Formula  Space group  Theory  Result
C$_{8}$H$_{10}$MnN$_{4}$O$_{6}$  P2$_{1}$/c  r2SCAN+rVV10  average on-site plus induced spin moment μ$_{s}$ per Mn 5 μB
Cu$_{2}$ZnSiTe$_{3}$S  Cm  r²SCAN  r2SCAN band gap without spin-orbit coupling 0.56 eV
Gd$_{2}$NiO$_{4}$  I4/mmm  r2SCAN+U shifted to the HSE06 gap  optical absorption edge at 1 μm⁻¹ (direct transitions only) 3.68 eV; calculated offset of the absorption onset above the band gap 0.95 eV; optical absorption edge at 10 μm⁻¹ (direct transitions only) 4.79 eV; absorption coefficient at 589 nm from direct transitions 0.00 per μm; theoretical maximum power conversion efficiency of a 0.5 μm thick solar cell from direct absorption 0.5 %
SrMg2ZnF8  Cmmm  HSE  calculated min. direct gap 8.17 eV; calculated SOC-corrected band gap 7.98 eV
CaAg$_{2}$GeF$_{8}$  P2/m  r²SCAN  bandgap pressure coefficient α$_{P}$ -10.8 meV/GPa; calculated ∂E$_{g}$/∂(ln V) 0.26 eV; calculated change in the smallest direct energy gap per unit volumetric strain 0.43 eV; bulk modulus of elasticity 23.8 GPa
Ba$_{3}$U$_{2}$O$_{4}$N$_{3}$  Immm  HSE  calculated bandgap 2.28 eV
Ca$_{2}$Cu$_{2}$ThS$_{5}$  C2/m  r2SCAN shifted to the HSE06 gap  refractive index for 589 nm light polarised at an angle of 47° to the a-axis 2.70; b-axis refractive index at 589 nm 2.79; principal refractive index at 589 nm (axis inclined 25° to c) 2.86
Ni$_{3}$Ge  Fm$\bar{3}$m  r²SCAN  3d-projected local density of states at the Fermi level per eV per nickel atom 0.71; 4s-projected local density of states at the Fermi level per eV per germanium atom 0.042; 4p-projected local density of states at the Fermi level per eV per germanium atom 0.31